DFT results

PBEsol gives a 2D form of YLuCl6 (isotropic in-plane strain of +0.75%) (remark: without LO-TO splitting) a highest optical phonon frequency at Γ of 291 cm-1. GFN1-xTB (tight binding) gives tetragonal Ge3C (P-4m2, tetragonal) an elastic tensor component C44 of 50.11 GPa, a Poisson's ratio (Hill) of 0.290, an empirically estimated Vickers hardness of 7.060 GPa, an aggregate compressional wave velocity V_P of 5.500 km/s, an aggregate shear-wave velocity V_S of 2.992 km/s and an elastic-constant Debye temperature T_D of 377.3 K. PBEsol gives trigonal InGaNAs (P3m1, trigonal) a formation enthalpy of 0.00 eV per atom. Tersoff (force field) gives rhombohedral Ge5Si9 (R3m, rhombohedral) (under uniaxial strain of -0.75% in the [0001] direction) a ΔE vs. the undeformed cell of 0.603 meV/atom and a uniaxial stress σ (positive in tension) of -1.234 GPa. PBEsol predicts that rhombohedral Nb3Mn3Al2 (R3m, rhombohedral) has an average DOS within approximately ±0.2 eV of the Fermi level of 1.066 states/eV per atom, a spin polarization P close to the Fermi level of -14.40 % and a maximum spin magnetic moment on a single atom of 1.759 Bohr magnetons. LDA gives a sheet of TiSSe (on the lattice of SnSSe) an average distance from each atom to its closest neighbor of 2.490 Å, a vertical height h between the lowest and highest atoms of 2.659 Å and a mean bond length between the Ti site and its 6 nearest neighbours of 2.519 Å. MACE-MPA-0+D3(BJ) (machine-learned potential) gives orthorhombic HfGe2SiO8 (Cmmm, orthorhombic) (under uniaxial strain of +3.6% in the [010] direction) a ΔE vs. the undeformed cell of 16.83 meV/atom and a uniaxial stress σ (positive in tension) of 14.41 GPa. HSE06 gives monoclinic TaNb2VO10 (Pm, monoclinic) (under uniaxial strain of -1.2% in the [010] direction) a calculated band gap of 2.88 eV. GW (G0W0 from PBE) gives trigonal Li2ZrN2 (P-3m1, trigonal) a calculated band gap of 2.54 eV. PBEsol predicts that ZnSiN2 (R-3m) has a calculated band gap of 2.41 eV. WC predicts that orthorhombic HfSi2O6 (C222, orthorhombic) ((100)-plane biaxial strain: -1.6%) has a conduction-band effective mass of 0.56 m_e. Experimentally, unstrained SnO2 (rutile, P42/mnm) has a highest zone-centre phonon of 782 cm⁻¹ (single crystal, B2g). PBE predicts that orthorhombic SnO2 (Pbcn, orthorhombic) (keeping the TiO2 lattice) (remark: without LO-TO splitting) has a highest optical phonon frequency at Γ of 852 cm-1. revPBE gives orthorhombic AlSi2O6 (C222, orthorhombic) (remark: doubtful: it includes the strain energy of another functional's geometry) a formation enthalpy of -2.32 eV per atom. WC predicts that K2AuInI6 (P4/mmm) (remark: doubtful: it includes the strain energy of another functional's geometry) has a formation enthalpy of -0.89 eV per atom. mBJ predicts that Na2GeO3 (Cmc21) (at 10 GPa) has a calculated minimum direct band gap of 6.387 eV. MS2 predicts that monoclinic Ni3PtSi4 (Pm, monoclinic) has a calculated band gap of 0.00 eV.